Computed values

Task: estimate the r2SCAN ΔSCF on r2SCAN+rVV10 geometries result for a surface Ir atom (bonded to H and 9 Ir, and to C of the adsorbate; level with the adsorbate-free surface's top heavy atom; one of 2 alike) beside reacted SiMe3(NHSiMe3) (split into C4H13NSi2 (on Ir) and 2 × CH3 (on Ir)) on clean Ir(111) (areal coverage of 0.98 per square nanometer) (remark: its lab check passed, but had no case like this; other products may be lower).
Answer: BE(Ir 4f7/2) relative to the Fermi edge with single-line experimental calibration 60.86 eV, ΔBE(Ir 4f7/2) vs. the substrate peak 0.05 eV, initial-state component of the Ir 4f7/2 binding energy shift with respect to the substrate line -0.10 eV and final-state term of ΔE_B(Ir 4f7/2) relative to the substrate peak 0.15 eV